Computed values

Compound, Symmetry, System, Method, Calculated bandgap energy [eV]
Ti3B3N, Cmcm, -, hybrid DFT (HSE06), 0.00
orthorhombic RbC, "Pnma, no. 62", "(010)-oriented surface, 9.4 Å slab", hybrid DFT (HSE06), 3.06
orthorhombic WN, "Cmcm, no. 63", -, hybrid DFT (HSE06), 0.00
orthorhombic CaMg2S3, "Immm, no. 71", "(010)-oriented surface, 10.8 Å slab", SCAN+rVV10, 3.73
trigonal Li2BaO2, "P-3m1, no. 164", -, hybrid DFT (HSE06), 4.60
orthorhombic ordered In0.6Ga0.4As0.6Sb0.4, "Imm2, no. 44", "(010)-oriented surface, 4.3 Å slab", hybrid DFT (HSE06), 1.04
orthorhombic Ta2TiCr3P3, "Amm2, no. 38", -, HSE12s, 0.00
monoclinic Pb2HgS2I2, "C2/m, no. 12", "(010)-oriented surface, 6.6 Å slab", HISS, 2.89